We ran HSE06 ΔSCF on r2SCAN+rVV10 geometries on a surface Al atom (bonded to 3 O, and to O of the adsorbate; 0.5 Å above the adsorbate-free surface's top heavy atom) beside reacted EtCOOH (split into C3H5O2 (on Al) and H (on O)) on clean (0001)-oriented α-Al2O3 surface (adsorption density 0.73 nm⁻²) (remark: other products may be lower) and found that its XPS chemical shift of Al 2p3/2 from the substrate component is 0.13 eV.